DFT results

* 3C-carborundum, Mn_i, defect charge of +1: r²SCAN radial distance R of the 4 nearest Si atoms from Mn 2.07 Å, Mn–Si stretching force constant for the 4 nearest Si neighbors 15.8 eV/Å², radial distance R of the 6 nearest C atoms from Mn 2.18 Å, Mn–C stretching force constant for the 6 nearest C neighbors 5.6 eV/Å²